First-principles data

r2SCAN + SOC gives holes in NaCuO2 [C2/m] (remark: The undoped crystal's own electrons and holes change the coefficient by 10 μV/K or more up to 10¹⁸ per cm³ at 600 K and up to 10¹⁹ at 900 K, and the second set's often at heavier doping and lower temperature too. Those values, of which some even have their sign reversed, hang on the gap, and on giving electrons and holes the same relaxation time. r2SCAN usually makes a gap too narrow. HSE06 gives these bands a gap of 2.52 eV) a (PF/τ)_max (300 K) of 41 ×10¹⁰ W/(m K² s), a (PF/τ)_max (600 K) of 61 ×10¹⁰ W/(m K² s) and a (PF/τ)_max (900 K) of 69 ×10¹⁰ W/(m K² s). r2SCAN+rVV10 predicts that C₁₀H₁₈N₂O₆Zn₂ [P2₁/c] has an rms displacement of N along the a axis at 298 K of 0.115 Å, an rms displacement of N along the b axis at 298 K of 0.103 Å, an rms displacement of N along c at 298 K of 0.113 Å, an rms displacement of H along the a axis at 298 K of 0.178 Å, an rms displacement of H along the b axis at 298 K of 0.176 Å and an rms displacement of H along c at 298 K of 0.187 Å. r2SCAN+rVV10 gives Rb6AlSb3 [P21/m] a phonon free energy Fph(50 K) of 14 meV atom⁻¹, a phonon free energy Fph(100 K) of 4 meV atom⁻¹, a phonon free energy Fph(200 K) of -33 meV atom⁻¹, a phonon free energy Fph(298 K) of -80 meV atom⁻¹, a phonon free energy Fph(600 K) of -271 meV atom⁻¹ and a phonon free energy Fph(1000 K) of -585 meV atom⁻¹. DFT (r2SCAN) gives RbAuI₄O₁₂ [C2] (for T = 300 K) a 50% quantile of the κL-weighted phonon frequency distribution for a 100 nm grain size of 33 cm^-1 and a 90% quantile of the κL-weighted phonon frequency distribution for a 100 nm grain size of 220 cm^-1.